Calculated properties

Crystal	Symmetry	System	Theory	Result
In4AsP3	#38	-	AMSET without the carriers' screening of phonons (r2SCAN's bands fitted to HSE06's, with spin-orbit coupling)	Seebeck coefficient calculated with AMSET at 900 K and an electron concentration of 10¹⁹ cm⁻³ -138 μV K⁻¹; polar optical phonon scattering rate of electrons in the pure crystal at 900 K 33.7 per ps; relative contribution of polar optical phonons to electron scattering in the pure crystal at 900 K 93 %; n-type electrical conductivity from AMSET at a carrier density of 10¹⁹ cm⁻³ and T = 900 K 497 S/cm
In3GaO6	#146	temperature: 900, bands: hse06, carriers: electrons, doping: 19	AMSET without the carriers' screening of phonons (r2SCAN's bands fitted to HSE06's, with spin-orbit coupling)	Seebeck coefficient calculated with AMSET at 900 K and an electron concentration of 10¹⁹ cm⁻³ -231 μV K⁻¹; maximum n-type power factor at 900 K (AMSET) 2.9 μW/(cm K²); maximum n-type power factor along the best axis at 900 K (AMSET) 2.9 μW/(cm K²); thermoelectric power factor (PF) anisotropy ratio, best/worst axis, with electron doping optimised for the best axis (AMSET, T = 900 K) 1.0; peak n-type ZT at 900 K with an assumed lattice thermal conductivity 0.21
Ag2GaAlSe2S2	#5	-	AMSET without the carriers' screening of phonons (r2SCAN's bands fitted to HSE06's, with spin-orbit coupling)	Seebeck coefficient calculated with AMSET at 900 K and an electron concentration of 10¹⁹ cm⁻³ -234 μV K⁻¹; polar optical phonon scattering rate of electrons in the pure crystal at 900 K 135.0 per ps
CuAu-I InAlAs2	-	-	AMSET without the carriers' screening of phonons (r2SCAN's bands fitted to HSE06's, with spin-orbit coupling)	Seebeck coefficient calculated with AMSET at 900 K and an electron concentration of 10¹⁹ cm⁻³ -188 μV K⁻¹; polar optical phonon scattering rate of electrons in the pure crystal at 900 K 37.1 per ps; relative contribution of polar optical phonons to electron scattering in the pure crystal at 900 K 93 %; n-type electrical conductivity from AMSET at a carrier density of 10¹⁹ cm⁻³ and T = 900 K 355 S/cm
AgBi2Se3Cl	#12	temperature: 900, bands: hse06, carriers: electrons, doping: 19	AMSET without the carriers' screening of phonons (r2SCAN's bands fitted to HSE06's, with spin-orbit coupling)	Seebeck coefficient calculated with AMSET at 900 K and an electron concentration of 10¹⁹ cm⁻³ -229 μV K⁻¹; maximum n-type power factor at 900 K (AMSET) 4.5 μW/(cm K²); maximum n-type power factor along the best axis at 900 K (AMSET) 10.7 μW/(cm K²); thermoelectric power factor (PF) anisotropy ratio, best/worst axis, with electron doping optimised for the best axis (AMSET, T = 900 K) 9.5; peak n-type ZT at 900 K with an assumed lattice thermal conductivity 0.32